Computed values

1. zircon-type ZrSiO₄, P incorporated on the O sublattice (PO): HSE06 distance from the P atom to its nearest neighbour, O (charge +1) 1.74 Å, displacement of the P atom from the lattice site (charge +1) 0.74 Å, distance from the P atom to its nearest neighbour, Si (charge 0) 2.04 Å, displacement of the P atom from the lattice site (charge 0) 0.27 Å, distance from the P atom to its nearest neighbour, Si (charge -1) 2.01 Å, displacement of the P atom from the lattice site (charge -1) 0.47 Å
2. ferroelectric TaLiO₃, P incorporated on the O sublattice (PO): HSE06 distance from the P atom to its nearest neighbour, O (charge +7) 1.71 Å